| crystal | case | theory | remark | result |
|---|---|---|---|---|
| melt-quenched amorphous InGaZnO4 (quench rate 270 K/ps) | O atom (of a hydroxyl; neighbours Zn at 2.09 Å (which has 4 O), In at 2.28 Å (6 O), In at 2.52 Å (6 O); H at 0.977 Å; 0.98 Å from the defect) at interstitial H (charge +1; as a hydroxyl; nearest metals Zn at 2.4 Å, Zn at 2.6 Å, In at 2.7 Å, Ga at 3.0 Å and In at 3.0 Å) | HSE06 ΔSCF on r2SCAN geometries | a learned potential made the glass; includes a lasting rearrangement of the glass; without the cell's charged background, about 0.2 eV higher per unit of positive charge | O 1s core-level binding energy shift relative to the O average in the defect-free film 0.84 eV |
| Hf0.5Zr0.5O2/SiO2/(001) Si heterostructure | O atom (bonded to 3 Hf at 2.04 to 2.15 Å; 1.3 Å into the amorphous Hf0.5Zr0.5O2 from the SiO2/Hf0.5Zr0.5O2 interface nearest the channel's lower face) in a stack | PBEsol ΔSCF on HSE06 geometries | atoms' shifts narrowly missed their lab check; one small model of the interface; a final state kept from drawing electrons into an empty level; includes this model's interface dipole | ΔBE(O 1s) vs. the interior mean of the a-SiO2 on the channel's top surface -1.34 eV; O 1s initial-state shift with respect to the average binding energy in the interior of the amorphous SiO2 on top of the channel -0.13 eV; O 1s final-state shift vs. the mean peak position inside the a-SiO2 on the channel's top face -1.21 eV |
| SiO2 on InGaZnO4 (both amorphous) | O atom (bonded to 3 Si at 1.76 to 1.81 Å; 4.7 Å from the defect's centre; 5.7 Å into the amorphous SiO2 from the interface) at an O vacancy (charge +2; 3.0 Å into the amorphous SiO2 from the interface) in a stack | r2SCAN ΔSCF on HSE06 geometries | atoms' shifts narrowly missed their lab check; one small model of the interface; includes a wider rearrangement of the stack; atoms move off their sites; includes this model's interface dipole; not converged with the cell's size | O 1s binding energy shift relative to the average inside the defect-free amorphous InGaZnO4 4.59 eV |
| amorphous In-Ga-Zn-O (In:Ga:Zn = 2:1:2) | O atom (neighbours Ga at 1.80 Å (which has 4 O), In at 2.11 Å (5 O), In at 2.17 Å (5 O); 1.6 Å from the defect) at an O vacancy (charge +2; the missing O was bonded to 2 In, 1 Ga and 1 Zn; nearest metals Zn at 2.0 Å, Ga at 2.4 Å, In at 2.4 Å, In at 2.4 Å and Zn at 3.2 Å) | HSE06 ΔSCF on r2SCAN geometries | not checked against measurements; a learned potential made the glass; includes a lasting rearrangement of the glass; without the cell's charged background, about 0.2 eV higher per unit of positive charge | O 1s core-level binding energy shift relative to the O average in the defect-free film 0.86 eV |
| TaN(001)/a-HfO2/TaN(001) MIM structure with 4.8 added oxygen atoms per nm² | O atom (bonded to 2 Ta at 2.01 to 2.09 Å and 1 Hf at 2.14 Å; 1.7 Å into the amorphous HfO2 from the electrode's outer plane) in a stack | LAK ΔSCF on r2SCAN geometries | atoms' shifts narrowly missed their lab check; one small model of the interface; the stack has a lower, rebuilt form; the shift's zero is unsure by a few tenths of an eV | ΔBE(O 1s) vs. the mean in amorphous HfO2 at 3–5.5 Å from the metal -0.42 eV |
| amorphous In-Ga-Zn-O (In:Ga:Zn = 5:1:3) | O atom (of a hydroxyl; neighbours In at 2.21 Å (which has 6 O), In at 2.25 Å (5 O), In at 2.37 Å (6 O); H at 1.000 Å; 1.0 Å from the defect) at interstitial H (charge +1; as a hydroxyl; nearest metals Zn at 2.3 Å, In at 2.6 Å, In at 2.7 Å, In at 2.8 Å and In at 2.9 Å) | HSE06 ΔSCF on r2SCAN geometries | a learned potential made the glass; without the cell's charged background, about 0.2 eV higher per unit of positive charge | O 1s core-level binding energy shift relative to the O average in the defect-free film 0.89 eV |
| amorphous In-Zn-O with In:Zn = 2:1 | O atom (neighbours Zn at 2.01 Å (which has 4 O), In at 2.11 Å (5 O), In at 2.20 Å (5 O), In at 2.32 Å (4 O); 3.29 Å from the defect) at an O vacancy (charge 0; the missing O was bonded to 3 In; nearest metals In at 1.4 Å, In at 2.1 Å, In at 2.4 Å, In at 3.3 Å and In at 3.3 Å) | r2SCAN ΔSCF | not checked against measurements; a learned potential made the glass | O 1s core-level binding energy shift relative to the O average in the defect-free film 0.40 eV |
| ZrO2/SiO2/(001) Si heterostructure | O atom (bonded to 1 Si at 1.61 Å and 2 Zr at 2.11 to 2.27 Å; 0.4 Å into the amorphous SiO2 from the SiO2/ZrO2 interface nearest the channel's lower face) in a stack | PBEsol ΔSCF on HSE06 geometries | atoms' shifts narrowly missed their lab check; one small model of the interface | ΔBE(O 1s) vs. the interior mean of the a-SiO2 on the channel's top surface -0.53 eV; O 1s initial-state shift with respect to the average binding energy in the interior of the amorphous SiO2 on top of the channel 0.16 eV; O 1s final-state shift vs. the mean peak position inside the a-SiO2 on the channel's top face -0.69 eV |
| amorphous In-Zn-O with In:Zn = 1:1 | O atom (neighbours Zn at 1.92 Å (which has 4 O), In at 2.15 Å (6 O), In at 2.18 Å (6 O), In at 2.26 Å (6 O)), non-defective cell, melt-quench realization 4 | HSE06 ΔSCF on r2SCAN geometries | not checked against measurements; a learned potential made the glass | O 1s core-level binding energy shift relative to the O average in the defect-free film -0.36 eV |
| amorphous HfO2 on amorphous SiO2 | O atom (bonded to 2 Si at 1.70 to 1.71 Å and 1 Hf at 2.33 Å; 1.4 Å into the amorphous SiO2 from the interface) in a stack | PBEsol ΔSCF on HSE06 geometries | atoms' shifts narrowly missed their lab check; one small model of the interface; includes this model's interface dipole | O 1s core-electron binding energy shift (ΔCEBE), with the a-HfO2 interior average set to zero 2.04 eV; initial-state ΔBE(O 1s) vs. mean line in the a-HfO2 interior 1.10 eV; core-hole screening contribution to the O 1s shift with respect to the average line in the interior of the amorphous HfO2 0.94 eV |
| Si(100)-2×1 surface saturated with H–Si–Si–OH dimers, all oriented the same way within a row | O atom (in a molecule with no bond to the surface; bonded to H and C; donating an H bond to O) of intact adsorbed acetic acid, adsorbed at an areal density of 0.85/nm² | HSE06 ΔSCF on r2SCAN+rVV10 geometries | not checked against measurements; at best metastable, as a reacted form is lower | XPS chemical shift of O 1s vs. O bonded to H and C in the free AcOH molecule -2.04 eV |
| amorphous In-Ga-Zn oxide (In:Ga:Zn = 3:2:1) | O atom (of a hydroxyl; neighbours In at 2.09 Å (which has 5 O), In at 2.19 Å (6 O); H at 0.985 Å; 0.98 Å from the defect) at interstitial H (charge +1; as a hydroxyl; nearest metals In at 2.5 Å, In at 2.7 Å, In at 2.7 Å, In at 2.9 Å and Ga at 2.9 Å) | r2SCAN ΔSCF | a learned potential made the glass; without the cell's charged background, about 0.2 eV higher per unit of positive charge | O 1s core-level binding energy shift relative to the O average in the defect-free film 1.27 eV |